Computed values

Within r2SCAN molecular dynamics, the recoil ejection of H from the surface of α-cristobalite SiO2(101) (4.9 F/nm²) with 0.6 HF/nm² added (kick along the outward normal to the H atom, which has 1 H-O bond to the surface and is outermost, 1.63 nm² cell at 0 K, one trajectory after a recoil of 6.58 eV) is found to have a spin moment inside the atomic spheres of the hydrogen at 1.6 fs of 0.00 Bohr magnetons, a spin moment inside the atomic spheres of the hydrogen at 3.65 fs of 0.00 Bohr magnetons, a spin moment inside the atomic spheres of the hydrogen at 6.97 fs of 0.31 Bohr magnetons, a spin moment inside the atomic spheres of the hydrogen at 11.71 fs of 0.36 Bohr magnetons and a spin moment inside the atomic spheres of the hydrogen at 17.71 fs of 0.38 Bohr magnetons. Within r2SCAN molecular dynamics, the recoil ejection of H from the surface of amorphous Si2N2O with 1.7 NH2, 3.4 OH and 3.4 NH per nm² (kick along the outward normal to the H atom, which has 1 H-N bond to the surface and is outermost, 1.18 nm² cell at 0 K, one trajectory after a recoil of 5.65 eV) (remark: a learned potential made the glass) is found to have a spin moment inside the atomic spheres of the hydrogen at 1.74 fs of 0.00 Bohr magnetons, a spin moment inside the atomic spheres of the hydrogen at 4.13 fs of 0.00 Bohr magnetons, a spin moment inside the atomic spheres of the hydrogen at 8.95 fs of 0.33 Bohr magnetons, a spin moment inside the atomic spheres of the hydrogen at 16.71 fs of 0.38 Bohr magnetons, a spin moment inside the atomic spheres of the hydrogen at 24.72 fs of 0.38 Bohr magnetons and a spin moment inside the atomic spheres of the hydrogen at 31.74 fs of 0.38 Bohr magnetons.